Calculated properties

## RuAg2Br6 [R-3]
PBEsol results
magnetization M: 0.22 μ_B/atom

## Zr2CoSi2 [C2/m], -3% uniaxial strain along [100], other dimensions held
r2SCAN results
D(E) averaged from about 0.2 eV below to about 0.2 eV above EF: 0.633 states/eV per atom
strain energy Es: 13.46 meV atom⁻¹
uniaxial stress (tension positive): -9.442 GPa

## Cu2LaMg2 [I4/mmm], in the Mg2LaPt2 lattice
PBEsol results
bulk resistivity × MFP, c direction: 10.63 10⁻¹⁶ Ω m²

## K2NaInI4 [P2/m], +1.5% uniaxial strain along [010]
HISS+SOC results
calculated smallest valence-to-conduction band gap at the same k-point: 3.645 eV

## BiInO4 [P2/c], biaxially strained by +1.5% in the (001) plane
LDA results
calculated band gap: 0.00 eV

## CuPtLa2 [Amm2]
r2SCAN results
maximum first-shell bond length around copper: 3.199 angstrom

## Al2GaPAs2 [I-4m2], biaxially strained by +2.4% in the (001) plane
PBEsol+SOC results
calculated band gap: 1.03 eV

## Cu3LiSSe [P3m1]
PET-OMAD-S (machine-learned potential) results
lowest Γ-point phonon frequency excluding acoustic modes (imaginary reported as negative): -83.26 1/cm

## Hf3S [R-3c]
PET-OMat-S (machine-learned potential) results
remark: without LO-TO splitting
highest phonon wavenumber at q = 0 (without LO–TO splitting): 415 1/cm

## MgTe [Fm-3m], +1.5% biaxial strain in (001), no Poisson relaxation
LDA results
strain energy Es: 3.971 meV atom⁻¹
half-trace of the in-plane stress tensor (compression negative): 1.822 GPa

## NbZr2YO8 [I-4]
SevenNet-0+D3(BJ) (machine-learned potential) results
lowest Γ-point phonon frequency excluding acoustic modes (imaginary reported as negative): 103.6 1/cm

## Cd2Mg2NaP3 [R-3m]
HSE06 results
remark: without LO-TO splitting
highest phonon wavenumber at q = 0 (without LO–TO splitting): 378 1/cm

## Cu4Pt2Ba [I4/mmm]
r2SCAN results
ρ_calc: 11.40 g/cm^3
mean nearest-neighbour (NN) spacing: 2.579 angstrom
lattice parameter along the a axis: 6.466 angstrom
c-axis lattice parameter: 5.445 angstrom
mean bond length between the Cu site and its 11 nearest neighbours: 2.813 angstrom

## Sc3GaAlN5 [R3m]
PBEsol results
calculated smallest valence-to-conduction band gap at the same k-point: 2.603 eV

## orthorhombic BeSiN2 [Pna21]
HSE06 results
calculated band gap: 6.49 eV

## Zn5MgGeO8 [Immm]
r2SCAN results
average ε∞: 3.988
mean long-wavelength refractive index: 1.997